Computed values

Q: What does r2SCAN on HSE06 geometries give for C on N's site next to Ge on Al's site in wurtzite AlN (space group P63mc) (charge +1, spin 1/2, about Cs symmetry, nucleus: Al with 3 N at 1.87 to 1.91 Å and 1 C at 1.97 Å, 1.97 Å from the atom with the most spin, mean of 2 alike)?
A: The ²⁷Al CQ is 3.81 MHz and the net spin within the atom's Voronoi cell is 0.010 electrons.

Q: What does PBEsol on HSE06 geometries give for N on O's site next to a vacancy of Al in theta-Al2O3 (space group C2/m) (charge -1, spin 1/2, on the Al site with 4 O at a mean 1.77 Å and the O site with 3 Al at a mean 1.79 Å, about C1 symmetry, nucleus: Al with 5 O at 1.82 to 1.97 Å and 1 N at 2.02 Å, part of the defect, 2.02 Å from the atom with the most spin) (remark: this charge is never the stable one; the sign means little, as η is near 1)?
A: The ²⁷Al CQ is -5.26 MHz.